Computed values

When PtAg5 intermetallic (P-62m, hexagonal) is calculated with r2SCAN meta-GGA, the volume is 16.9 Å3/atom.